Simulation summary

| crystal | system | method | Rh-N distance to the leaving ligand in the reactant [Å] | total Wiberg-Mayer bond order to the leaving ligand | Bader charge on the leaving ligand in the reactant [e] | electronic dissociation energy to unrelaxed fragments [kJ/mol] |
|---|---|---|---|---|---|---|
| gas-phase reaction Rh(Me-amd)(CO)2 → Rh(CO)2 + Me-amd | Me-amd: N,N'-dimethylacetamidinato | PBE0-D3(BJ) | 2.067 | 0.77 | -0.40 | 432 |